Crystal  Symmetry  Functional  Remark  E<sub>f</sub> [eV per atom]
Ta<sub>3</sub>MoN<sub>4</sub>  P-6m2  DFT (PBEsol)  -  -1.1
HgGa<sub>4</sub>As<sub>4</sub>Se  R3m  SCAN+rVV10  -  -0.3
Cd<sub>3</sub>Mg<sub>3</sub>S<sub>2</sub>Se<sub>4</sub>  P3m1  DFT (PBEsol)  -  -0.9
Au2CuPd2Sn  R3m  r2SCAN meta-GGA  -  -0.1
AgCuZn<sub>4</sub>  P4/mmm  DFT (PBEsol)  -  0.1
HfSnSe<sub>2</sub>Te<sub>2</sub>  C2/m  DFT (PBEsol)  -  -0.6
TiPt<sub>4</sub>Al  Cmmm  optB86b-vdW  doubtful: it includes the strain energy of another functional's geometry  -0.8
ZrMo<sub>2</sub>AlN<sub>4</sub>  P3m1  MS1  doubtful: it includes the strain energy of another functional's geometry  -0.6
MgHg<sub>2</sub>Zn<sub>2</sub>S<sub>5</sub>  R3m  vdW-DF  -  -0.9
Rh3Cu  P4/mmm  rev-vdW-DF2  -  0.0
Rb<sub>2</sub>NaNbO<sub>4</sub>  I-42m  SevenNet-l3i5+D3(BJ) (machine-learned potential)  -  -2.1
Ga<sub>3</sub>AlNAs<sub>3</sub>  Pmm2  BLYP  doubtful: it includes the strain energy of another functional's geometry  -0.3